| Compound | System | Theory | Remark | Stretched Ni-N bond length in the TS geometry (bond breaking) [angstrom] | Magnitude of the TS imaginary frequency with the slab atoms held fixed [cm^-1] | net atomic Bader charges summed over the adsorbate in the transition state [e] | ZPE(TS) − ZPE(reactant state) [eV] |
|---|---|---|---|---|---|---|---|
| reaction Ni(iPr-amd)2* → Ni(iPr-amd)* + iPr-amd* on Ni/Si-terminated NiSi(111) precovered with 3.9 CH3 per nm² | 1.54 nm² cell, iPr-amd: N,N'-diisopropylacetamidinate | rev-vdW-DF2 | the surface itself rearranges; the layer rearranges into a higher form than its reference, and a lower one may exist; a lower path may have been missed | 2.58 | 57 | -1.43 | 0.09 |